DFT results

- monoclinic In3Ga2Bi4 in C2/m, monoclinic: r2SCAN+rVV10 plasma frequency 4.89 eV, root mean square (RMS) electron velocity on the Fermi surface 7.87 ×10⁵ m/s, product of electrical resistivity ρ and carrier mean free path λ 17.7 ×10⁻¹⁶ Ω m², ħω_p,min 4.10 eV, max. plasma freq. 5.45 eV, resistivity–mean free path product along the best axis 14.3 ×10⁻¹⁶ Ω m²
- rhombohedral La2Ag15In2 in R-3m, rhombohedral: r2SCAN plasma frequency 3.91 eV, root mean square (RMS) electron velocity on the Fermi surface 4.78 ×10⁵ m/s, product of electrical resistivity ρ and carrier mean free path λ 16.7 ×10⁻¹⁶ Ω m², ħω_p,min 3.79 eV, max. plasma freq. 4.13 eV, resistivity–mean free path product along the best axis 15.6 ×10⁻¹⁶ Ω m²
- monoclinic Sr6As2NS in P21/c, monoclinic: r2SCAN+rVV10 plasma frequency 0.81 eV, root mean square (RMS) electron velocity on the Fermi surface 1.66 ×10⁵ m/s, product of electrical resistivity ρ and carrier mean free path λ 148 ×10⁻¹⁶ Ω m², ħω_p,min 0.74 eV, max. plasma freq. 0.85 eV, resistivity–mean free path product along the best axis 116 ×10⁻¹⁶ Ω m²
- cubic ScIrPdZn in F-43m, cubic: r2SCAN plasma frequency 4.16 eV, root mean square (RMS) electron velocity on the Fermi surface 6.34 ×10⁵ m/s, product of electrical resistivity ρ and carrier mean free path λ 18.9 ×10⁻¹⁶ Ω m²
- tetragonal YCo2B2 in I4/mmm, tetragonal: r2SCAN plasma frequency 4.32 eV, root mean square (RMS) electron velocity on the Fermi surface 5.34 ×10⁵ m/s, product of electrical resistivity ρ and carrier mean free path λ 14.3 ×10⁻¹⁶ Ω m², ħω_p,min 3.90 eV, max. plasma freq. 5.06 eV, resistivity–mean free path product along the best axis 10.0 ×10⁻¹⁶ Ω m²
- monoclinic ScGa2Al3 in C2/c, monoclinic: r2SCAN plasma frequency 5.63 eV, root mean square (RMS) electron velocity on the Fermi surface 7.36 ×10⁵ m/s, product of electrical resistivity ρ and carrier mean free path λ 12.4 ×10⁻¹⁶ Ω m², ħω_p,min 5.08 eV, max. plasma freq. 6.33 eV, resistivity–mean free path product along the best axis 10.0 ×10⁻¹⁶ Ω m²
- Y6SbAs3Se2 in C2/m: r2SCAN+rVV10 plasma frequency 4.04 eV, root mean square (RMS) electron velocity on the Fermi surface 7.62 ×10⁵ m/s, product of electrical resistivity ρ and carrier mean free path λ 23.5 ×10⁻¹⁶ Ω m², ħω_p,min 3.87 eV, max. plasma freq. 4.16 eV, resistivity–mean free path product along the best axis 22.1 ×10⁻¹⁶ Ω m²
- Sr2Ga3Al in Fmmm: r2SCAN plasma frequency 3.65 eV, root mean square (RMS) electron velocity on the Fermi surface 5.72 ×10⁵ m/s, product of electrical resistivity ρ and carrier mean free path λ 22.3 ×10⁻¹⁶ Ω m², ħω_p,min 2.65 eV, max. plasma freq. 4.08 eV, resistivity–mean free path product along the best axis 18.4 ×10⁻¹⁶ Ω m²
- hexagonal Sr2IrIn3 in P63/mmc, hexagonal: r2SCAN plasma frequency 3.43 eV, root mean square (RMS) electron velocity on the Fermi surface 4.97 ×10⁵ m/s, product of electrical resistivity ρ and carrier mean free path λ 21.5 ×10⁻¹⁶ Ω m², ħω_p,min 2.83 eV, max. plasma freq. 3.69 eV, resistivity–mean free path product along the best axis 18.4 ×10⁻¹⁶ Ω m²
- trigonal Pd2InS3 in P-3m1, trigonal: r2SCAN plasma frequency 2.69 eV, root mean square (RMS) electron velocity on the Fermi surface 3.70 ×10⁵ m/s, product of electrical resistivity ρ and carrier mean free path λ 28.3 ×10⁻¹⁶ Ω m², ħω_p,min 2.00 eV, max. plasma freq. 2.98 eV, resistivity–mean free path product along the best axis 23.3 ×10⁻¹⁶ Ω m²
- tetragonal LaIrGeO in P4/nmm, tetragonal: r2SCAN plasma frequency 2.54 eV, root mean square (RMS) electron velocity on the Fermi surface 5.03 ×10⁵ m/s, product of electrical resistivity ρ and carrier mean free path λ 41.7 ×10⁻¹⁶ Ω m², ħω_p,min 0.68 eV, max. plasma freq. 3.08 eV, resistivity–mean free path product along the best axis 29.3 ×10⁻¹⁶ Ω m²
- tetragonal YZr2In in P4/mmm, tetragonal: r2SCAN plasma frequency 2.84 eV, root mean square (RMS) electron velocity on the Fermi surface 2.92 ×10⁵ m/s, product of electrical resistivity ρ and carrier mean free path λ 20.2 ×10⁻¹⁶ Ω m², ħω_p,min 2.71 eV, max. plasma freq. 3.08 eV, resistivity–mean free path product along the best axis 18.8 ×10⁻¹⁶ Ω m²
- Ag7Zn2Al2 in Imm2: r2SCAN plasma frequency 6.89 eV, root mean square (RMS) electron velocity on the Fermi surface 11.0 ×10⁵ m/s, product of electrical resistivity ρ and carrier mean free path λ 11.9 ×10⁻¹⁶ Ω m², ħω_p,min 6.32 eV, max. plasma freq. 7.68 eV, resistivity–mean free path product along the best axis 9.96 ×10⁻¹⁶ Ω m²
- orthorhombic RhInGa2 in Cmcm, orthorhombic: r2SCAN plasma frequency 4.52 eV, root mean square (RMS) electron velocity on the Fermi surface 6.84 ×10⁵ m/s, product of electrical resistivity ρ and carrier mean free path λ 17.5 ×10⁻¹⁶ Ω m², ħω_p,min 3.60 eV, max. plasma freq. 4.97 eV, resistivity–mean free path product along the best axis 15.0 ×10⁻¹⁶ Ω m²
- orthorhombic NiScPa2S5 in Cmc21, orthorhombic: r2SCAN plasma frequency 1.47 eV, root mean square (RMS) electron velocity on the Fermi surface 1.87 ×10⁵ m/s, product of electrical resistivity ρ and carrier mean free path λ 46.3 ×10⁻¹⁶ Ω m², ħω_p,min 0.58 eV, max. plasma freq. 2.19 eV, resistivity–mean free path product along the best axis 21.9 ×10⁻¹⁶ Ω m²
- monoclinic Pt4AuP in C2/c, monoclinic: r2SCAN plasma frequency 3.72 eV, root mean square (RMS) electron velocity on the Fermi surface 4.44 ×10⁵ m/s, product of electrical resistivity ρ and carrier mean free path λ 17.0 ×10⁻¹⁶ Ω m², ħω_p,min 3.03 eV, max. plasma freq. 4.28 eV, resistivity–mean free path product along the best axis 12.8 ×10⁻¹⁶ Ω m²
- monoclinic Nb4FeRu5 in C2/m, monoclinic: r2SCAN plasma frequency 3.17 eV, root mean square (RMS) electron velocity on the Fermi surface 3.52 ×10⁵ m/s, product of electrical resistivity ρ and carrier mean free path λ 19.1 ×10⁻¹⁶ Ω m², ħω_p,min 2.48 eV, max. plasma freq. 3.58 eV, resistivity–mean free path product along the best axis 14.7 ×10⁻¹⁶ Ω m²
- tetragonal La5AuGa4Al15 in I4mm, tetragonal: r2SCAN plasma frequency 3.07 eV, root mean square (RMS) electron velocity on the Fermi surface 3.65 ×10⁵ m/s, product of electrical resistivity ρ and carrier mean free path λ 21.8 ×10⁻¹⁶ Ω m², ħω_p,min 2.81 eV, max. plasma freq. 3.18 eV, resistivity–mean free path product along the best axis 21.1 ×10⁻¹⁶ Ω m²
- orthorhombic CeAuAl in Pnma, orthorhombic: r2SCAN plasma frequency 2.54 eV, root mean square (RMS) electron velocity on the Fermi surface 2.36 ×10⁵ m/s, product of electrical resistivity ρ and carrier mean free path λ 20.4 ×10⁻¹⁶ Ω m², ħω_p,min 2.32 eV, max. plasma freq. 2.86 eV, resistivity–mean free path product along the best axis 15.9 ×10⁻¹⁶ Ω m²
- trigonal ZrTi3In2N2 in P3m1, trigonal: r2SCAN plasma frequency 2.97 eV, root mean square (RMS) electron velocity on the Fermi surface 3.37 ×10⁵ m/s, product of electrical resistivity ρ and carrier mean free path λ 21.4 ×10⁻¹⁶ Ω m², ħω_p,min 2.21 eV, max. plasma freq. 3.29 eV, resistivity–mean free path product along the best axis 17.5 ×10⁻¹⁶ Ω m²
- La2Ag3Zn in Pmm2: r2SCAN plasma frequency 3.85 eV, root mean square (RMS) electron velocity on the Fermi surface 4.55 ×10⁵ m/s, product of electrical resistivity ρ and carrier mean free path λ 16.8 ×10⁻¹⁶ Ω m², ħω_p,min 3.56 eV, max. plasma freq. 4.34 eV, resistivity–mean free path product along the best axis 13.9 ×10⁻¹⁶ Ω m²
- tetragonal Ti5RhIr4 in P4/mmm, tetragonal: r2SCAN plasma frequency 5.37 eV, root mean square (RMS) electron velocity on the Fermi surface 4.20 ×10⁵ m/s, product of electrical resistivity ρ and carrier mean free path λ 7.93 ×10⁻¹⁶ Ω m², ħω_p,min 4.83 eV, max. plasma freq. 6.30 eV, resistivity–mean free path product along the best axis 6.51 ×10⁻¹⁶ Ω m²
- hexagonal CeIrGeH in P-6m2, hexagonal: r2SCAN plasma frequency 3.85 eV, root mean square (RMS) electron velocity on the Fermi surface 3.52 ×10⁵ m/s, product of electrical resistivity ρ and carrier mean free path λ 13.7 ×10⁻¹⁶ Ω m², ħω_p,min 1.59 eV, max. plasma freq. 6.28 eV, resistivity–mean free path product along the best axis 5.80 ×10⁻¹⁶ Ω m²
- cubic perovskite BaRuO3 in Pm-3m: r2SCAN plasma frequency 4.22 eV, root mean square (RMS) electron velocity on the Fermi surface 6.00 ×10⁵ m/s, product of electrical resistivity ρ and carrier mean free path λ 16.7 ×10⁻¹⁶ Ω m², degree of spin polarization of the current -38 %
- rhombohedral In6Sn in R-3, rhombohedral: r2SCAN plasma frequency 8.44 eV, root mean square (RMS) electron velocity on the Fermi surface 13.1 ×10⁵ m/s, product of electrical resistivity ρ and carrier mean free path λ 9.47 ×10⁻¹⁶ Ω m², ħω_p,min 7.95 eV, max. plasma freq. 8.67 eV, resistivity–mean free path product along the best axis 9.30 ×10⁻¹⁶ Ω m²
- tetragonal YAg6Al2 in P4/mmm, tetragonal: r2SCAN plasma frequency 5.39 eV, root mean square (RMS) electron velocity on the Fermi surface 6.92 ×10⁵ m/s, product of electrical resistivity ρ and carrier mean free path λ 12.5 ×10⁻¹⁶ Ω m², ħω_p,min 5.23 eV, max. plasma freq. 5.47 eV, resistivity–mean free path product along the best axis 12.1 ×10⁻¹⁶ Ω m²
- WMoRh6 in P-6m2: r2SCAN plasma frequency 4.70 eV, root mean square (RMS) electron velocity on the Fermi surface 3.86 ×10⁵ m/s, product of electrical resistivity ρ and carrier mean free path λ 9.56 ×10⁻¹⁶ Ω m², ħω_p,min 4.57 eV, max. plasma freq. 4.95 eV, resistivity–mean free path product along the best axis 8.04 ×10⁻¹⁶ Ω m²
- tetragonal HfZr2Pt9 in P4/mmm, tetragonal: r2SCAN plasma frequency 2.23 eV, root mean square (RMS) electron velocity on the Fermi surface 6.26 ×10⁵ m/s, product of electrical resistivity ρ and carrier mean free path λ 74.4 ×10⁻¹⁶ Ω m², ħω_p,min 2.17 eV, max. plasma freq. 2.26 eV, resistivity–mean free path product along the best axis 73.3 ×10⁻¹⁶ Ω m²
- tetragonal Rh4Zn2InGa in P4/mmm, tetragonal: r2SCAN plasma frequency 5.62 eV, root mean square (RMS) electron velocity on the Fermi surface 7.59 ×10⁵ m/s, product of electrical resistivity ρ and carrier mean free path λ 12.8 ×10⁻¹⁶ Ω m², ħω_p,min 5.19 eV, max. plasma freq. 5.82 eV, resistivity–mean free path product along the best axis 12.1 ×10⁻¹⁶ Ω m²
- WMnRuGa in F-43m: r2SCAN plasma frequency 2.42 eV, root mean square (RMS) electron velocity on the Fermi surface 4.77 ×10⁵ m/s, product of electrical resistivity ρ and carrier mean free path λ 41.9 ×10⁻¹⁶ Ω m²
- rhombohedral MgAg6Zn8 in R-3, rhombohedral: r2SCAN plasma frequency 5.92 eV, root mean square (RMS) electron velocity on the Fermi surface 8.84 ×10⁵ m/s, product of electrical resistivity ρ and carrier mean free path λ 13.2 ×10⁻¹⁶ Ω m², ħω_p,min 5.25 eV, max. plasma freq. 7.06 eV, resistivity–mean free path product along the best axis 9.61 ×10⁻¹⁶ Ω m²
- tetragonal BaCa2Zn in I4/mmm, tetragonal: r2SCAN plasma frequency 2.28 eV, root mean square (RMS) electron velocity on the Fermi surface 2.95 ×10⁵ m/s, product of electrical resistivity ρ and carrier mean free path λ 31.7 ×10⁻¹⁶ Ω m², ħω_p,min 2.27 eV, max. plasma freq. 2.29 eV, resistivity–mean free path product along the best axis 29.9 ×10⁻¹⁶ Ω m²